At the vdW-DF2 level, H<sub>2</sub>S on bare θ-phase TaN(0001) terminating in Ta (adsorbed as the whole molecule, 1.12 per square nanometre) (remark: the surface is metastable, as it has a lower form; at best metastable, as a reacted form is lower in r2SCAN+rVV10) shows a shortest bond from adsorbate S to surface Ta of 2.56 Å.